Simulation summary

amorphous Si3N4 with NH2 and NH (rearranged configuration), one impact of a neutral 25 eV Ar atom, incident along the normal, aimed at a point 0.1 Å from the highest Si atom, on a line that passes 0.60 Å from H 0.7 Å above the top and 0.66 Å from N at the top, slab at 0 K, at the moment of the greatest force on the projectile
functional: PBEsol on r2SCAN geometries
remark: not checked against measurements; one trajectory, not a mean; a learned potential made the glass
potential energy (relative to the slab at rest and the projectile far away): 7.15 eV

graphite(0001) slab, one impact of a neutral 14 eV Ar atom, 60° off-normal incidence, aimed along a line 1.74 Å from one top-layer C atom and 1.03 Å from another, substrate temperature 0 K, at the instant of maximum force on the projectile
functional: PBEsol on r2SCAN geometries
remark: not checked against measurements; one trajectory, not a mean
potential energy (relative to the slab at rest and the projectile far away): 2.29 eV

clean (111) surface of platinum, one impact of a neutral 6.8 eV Xe atom, 30° off-normal incidence, aimed along a line 1.00 Å from one top-layer Pt atom and 1.90 Å from another, substrate temperature 0 K, at the instant of maximum force on the projectile
functional: PBEsol on r2SCAN geometries
remark: not checked against measurements; one trajectory, not a mean
potential energy (relative to the slab at rest and the projectile far away): 3.19 eV

clean (100) surface of tungsten, one impact of a neutral 15 eV He atom, incident along the normal, on a line that passes 0.42 Å from W at the top and 1.76 Å from W 1.5 Å below the top, slab at 0 K, at the moment of the greatest force on the projectile
functional: RPBE on r2SCAN geometries
remark: not checked against measurements; one trajectory, not a mean
potential energy (relative to the slab at rest and the projectile far away): 13.54 eV

adsorbate-free monoclinic HfO2(-111), one impact of a neutral 25 eV Ar atom, incident along the normal, aimed at a point 0.1 Å from the highest Hf atom, on a line that passes 1.69 Å from O at the top and 0.10 Å from Hf 0.9 Å below the top, slab at 0 K, at the moment of the greatest force on the projectile
functional: RPBE on r2SCAN geometries
remark: not checked against measurements; one trajectory, not a mean
potential energy (relative to the slab at rest and the projectile far away): 21.46 eV

dimerized Si(100) (2×1) with a single Cl chemisorbed on every dimer atom, one impact of a neutral 35 eV Ar atom, incident along the normal, on a line that passes 1.91 Å from Si 1.2 Å below the top and 0.14 Å from Si 2.5 Å below the top, slab at 0 K, at the moment of the greatest force on the projectile
functional: PBEsol on r2SCAN geometries
remark: not checked against measurements; one trajectory, not a mean
potential energy (relative to the slab at rest and the projectile far away): 17.23 eV

clean (110) surface of molybdenum, one impact of a neutral 5 eV F atom, normal incidence, aimed 0.1 Å from the topmost Mo atom, impact parameters 0.10 Å to top-layer Mo and 1.47 Å to Mo lying 2.1 Å below the top, slab temperature 0 K, at maximum force on the projectile
functional: r2SCAN+rVV10 on r2SCAN geometries
remark: not checked against measurements; one trajectory, not a mean
potential energy (relative to the slab at rest and the projectile far away): 4.00 eV

clean (111) surface of copper, one impact of a neutral 50 eV Ar atom, normal incidence, aimed 0.1 Å from the topmost Cu atom, impact parameters 0.10 Å to top-layer Cu and 1.36 Å to Cu lying 2.1 Å below the top, slab temperature 0 K, at maximum force on the projectile
functional: r2SCAN+rVV10 on r2SCAN geometries
remark: not checked against measurements; one trajectory, not a mean
potential energy (relative to the slab at rest and the projectile far away): 31.59 eV